Computed values

Pt3NiGeSi3 (Pm), under 2.5 GPa | PET-OMat-S (machine-learned potential) | V/N: 14.7 Å³/atom